First-principles data

crystal & symmetry & case & theory & remark & a_iso(²⁷Al) [MHz] & ²⁷Al anisotropic hyperfine constant b (A∥ = a + 2b) [MHz] \\
\hline
α-aluminium oxide & R-3c & defect pair of a Hf-on-Al substitution and an Y-on-Al substitution, charge 0, spin 1/2, about C3 symmetry, nucleus: Al with 6 O at 1.82 to 1.99 Å, 2.9 Å from the atom with the most spin, mean of 3 alike & PBEsol on HSE06 geometries & the isotropic part lacks core polarization & 9.70 & 0.41 \\
2H-aluminium nitride & - & defect pair of a Hf-on-Al substitution and an O-on-N substitution, charge -1, spin 1/2, about Cs symmetry, nucleus: Al with 4 N at 1.88 to 1.89 Å, 5.32 Å from the atom with the most spin, mean of 2 alike & DD-PBE0 on HSE06 geometries & the isotropic part lacks core polarization & 19.4 & 1.26 \\